PET-MAD-S 1.6 (machine-learned potential) predicts that In6AsP2Sb3 [C2/m, No. 12] has a G_VRH of 24.49 GPa, an isotropic Young's modulus in the Voigt–Reuss–Hill (VRH) scheme of 64.55 GPa, a Γ-point frequency of the computational cell's topmost phonon branch of 217.1 cm^-1, an enthalpy of mixing ΔH_mix from the R-3m end members In2AsSb and In2PSb of 1.189 meV per atom, an isotropic Poisson ratio (VRH) of 0.318 and a polycrystalline longitudinal elastic wave velocity v_l of 3.712 km/s.
HISS+SOC gives CaRuPdIn [F-43m] a theoretical band gap of 0.00 eV.